Crystal & Space group & System & Theory & Remark & Substitution energy [eV] \\
\hline
Zn10Cu2Mg & P-1, #2 & gold-on-copper substitution (site 2 of 2), 1 in 4 & BEEF-vdW & doubtful: it includes the strain energy of another functional's geometry & -0.08 \\
BiTa3K4O12 & Im-3m, #229 & niobium-on-tantalum substitution, 1 in 6 & PBEsol & - & 0.68 \\
TaMo4Se10 & P1 & W substituting for Mo (site 3 of 4), 1 in 8 & BEEF-vdW & doubtful: it includes the strain energy of another functional's geometry & 0.41 \\
B20 RuGe & P213, #198 & copper-on-ruthenium substitution, 1 in 16 & r2SCAN & - & 0.78 \\
Ga2HgPo4 & I-42m, #121 & zinc-on-gallium substitution, 1 in 10 & PBEsol & - & 0.30 \\
CdI2-type hafnium ditelluride & - & selenium-on-tellurium substitution, 1 in 18 & rev-vdW-DF2 & - & -0.74 \\
D019 Ir3W & - & ruthenium-on-iridium substitution, 1 in 18 & PET-OMat-S (machine-learned potential) & - & 0.05 \\
Al2Nb5TiC4 & P3m1, #156 & zirconium-on-niobium substitution (site 2 of 5), 1 in 20 & PBEsol & - & -0.18 \\
La5P4S & C2/m, #12 & selenium-on-phosphorus substitution (site 1 of 2), 1 in 12 & PBEsol & - & -1.14 \\
wolframite-type NiMoO4 & P2/c & Fe substituting for Ni, 1 in 4 & PBEsol & not the ground state & -0.87 \\
Pt4S4SeTe3 & Cm & P substituting for S (site 1 of 3), 1 in 12 & HSE06 & doubtful: it includes the strain energy of another functional's geometry & 0.15 \\
RhPt9Ni2 & P4/mmm & Cu substituting for Ni, 1 in 8 & PBEsol & - & -0.17 \\
In6P3AsSb2 & Pm, #6 & selenium-on-phosphorus substitution (site 2 of 3), 1 in 6 & SevenNet-0 (machine-learned potential) & - & -0.66 \\
Au4MgSr2Si3 & P-4m2, #115 & gallium-on-silicon substitution (4-fold site), 1 in 12 & PBEsol & - & -0.14 \\
CdAgCsTe2 & I-4m2, #119 & zinc-on-cadmium substitution, 1 in 5 & MACE-MPA-0 (machine-learned potential) & - & 0.10 \\
Hf3Se & Cmcm & Zr substituting for Hf (15-fold site), 1 in 18 & TM & doubtful: it includes the strain energy of another functional's geometry & -0.24 \\